First-principles data

r2SCAN+rVV10 run on α-Cl₄Th finished: distance to the next valence band = 0.25 eV
r2SCAN+rVV10 run on AsBa₂GaTe₅ in Cmc2₁ finished: distance to the next valence band = 0.24 eV
r²SCAN run on Mg(BH4)2 in P42nm finished: distance to the next valence band = 0.00 eV
r2SCAN+rVV10 run on Br₅CsIn₄ in I4/mmm finished: distance to the next valence band = 0.29 eV
r2SCAN+rVV10 run on As₂CuNa₃Rb₂ in P6₃/mmc finished: distance to the next valence band = 0.00 eV
r2SCAN+rVV10 run on Fr₂H₅Rb₃ in C2/m finished: distance to the next valence band = 0.30 eV
r²SCAN run on HfO₈SrV₂ in C2/m finished: distance to the next valence band = 0.06 eV
r²SCAN run on CaTi2TeO8 in C2/m finished: distance to the next valence band = 0.50 eV
r²SCAN run on Be₂Na₆O₅ in P4₂/mnm finished: distance to the next valence band = 0.00 eV
r²SCAN run on InNOZn in Pca2₁ finished: distance to the next valence band = 0.00 eV
r2SCAN+rVV10 run on Ba2BiInS5 in Cmc21 finished: distance to the next valence band = 0.24 eV
r2SCAN+rVV10 run on InTaCl6 in R-3m finished: distance to the next valence band = 0.63 eV
r2SCAN+rVV10 run on Ru₄H₃BC₁₂O₁₂ in Cm finished: distance to the next valence band = 0.06 eV
r2SCAN+rVV10 run on C₁₁H₁₅FN₂O₅ in C2 finished: distance to the next valence band = 0.07 eV
r2SCAN+rVV10 run on C16H16N2O2S in P-1 finished: distance to the next valence band = 0.01 eV
r²SCAN run on Na₂O₂STi in C2/c finished: distance to the next valence band = 0.11 eV
r²SCAN run on CrCsKO₄ in P2₁/m finished: distance to the next valence band = 0.00 eV
r2SCAN+rVV10 run on NaBaSbSe3 in P21/c finished: distance to the next valence band = 0.00 eV
r²SCAN run on BaN₄NdRe in P2₁/m finished: distance to the next valence band = 0.19 eV
r²SCAN run on Na2BaP2O7 in R32 finished: distance to the next valence band = 0.00 eV
r2SCAN+rVV10 run on BaGa2Te2S2 in Cccm finished: distance to the next valence band = 0.39 eV
r²SCAN run on FN₃Sr in P2₁/m finished: distance to the next valence band = 0.01 eV
r²SCAN run on IrO₉P₃ in P-1 finished: distance to the next valence band = 0.06 eV
r2SCAN+rVV10 run on AlInSrTe₄ in P4/nbm finished: distance to the next valence band = 0.03 eV